Simulation summary

BaInGe (11-20) [P3m1], 6.8 Å slab / r2SCAN meta-GGA / work function: 3.19 eV
La4InGa3 (11-20) [R-3m], 10.6 Å slab / HSE06 hybrid DFT (remark: doubtful: the cells may differ in a second way, such as a distortion that only some of them made, so their differences needn't come from the stated change) / work function: 2.86 eV
TiAu9 [C2/m], (010) surface, 6.0 Å film / r2SCAN meta-GGA / work function: 4.96 eV
Zr3Cu4Al2 [C2/m], (100) surface, 8.7 Å film / DFT-LDA / work function: 3.77 eV
ReFeP, (010)-cut slab, around 8 Å in thickness / DFT (PBEsol) / work function: 4.96 eV
CaCu2Si (10-10) [P6_3/mmc], 3.5 Å slab / DFT (PBEsol) / work function: 3.37 eV
Rh2CoAl (110) [Fm-3m], 8.3 Å slab / DFT-LDA / work function: 5.16 eV
CoPt2Ni3 [Cm], (010) surface, 3.9 Å film / r2SCAN+rVV10 / work function: 4.72 eV
Y5PtAu4 (110) [P4/mmm], 10.0 Å slab / vdW-DF3-opt2 / work function: 3.58 eV
ScIrGa [Pnma], (100) surface, 9.5 Å film / HSE06 hybrid DFT / work function: 3.19 eV
Fe2CoNi (110) [Pmmm], 4.0 Å slab / r2SCAN meta-GGA / work function: 4.88 eV
Co3Pd2Ni3 (11-20) [R3m], 6.4 Å slab / r2SCAN+rVV10 / work function: 4.54 eV
Rh4Cu (110) [I4/m], 12.6 Å slab / r2SCAN+SOC / work function: 4.76 eV
Ir4CuAl5 [P4/mmm], (110) surface, 6.3 Å film / DFT (PBEsol) / work function: 5.02 eV
Hf4NiAl (101) [P4/mcc], 8.1 Å slab / DFT (PBEsol) / work function: 3.83 eV
V8Ru [I4/mmm], (101) surface, 5.6 Å film / r2SCAN+SOC / work function: 3.83 eV
Sc5IrIn4 [P4/mmm], (110) surface, 6.7 Å film / HSE06 hybrid DFT / work function: 3.94 eV
Ti2TaBi [P4/mmm], (110) surface, 7.4 Å film / DFT (PBEsol) / work function: 4.21 eV
TiPt4, (001) film, about 14 Å thick (on the ordered crystal's own axes), with Au for the outermost Pt / HSE06 hybrid DFT / work function: 5.23 eV
AlBiS2 (11-20) [R-3m], 5.2 Å slab / mBEEF / work function: 5.05 eV
MgPdAuZn [F-43m], (110) surface, 13.3 Å film / HSE06 hybrid DFT / work function: 4.30 eV
Ba3Al4 (100) [Immm], 11.4 Å slab / HISS / work function: 2.68 eV
LaRhPdSbAs, (100)-cut slab, thickness t ≈ 9 Å (ordered-cell indices) / DFT (PBEsol) / work function: 4.15 eV
MgSn5 (10-10) [P-62m], 19.7 Å slab / DFT-LDA / work function: 4.28 eV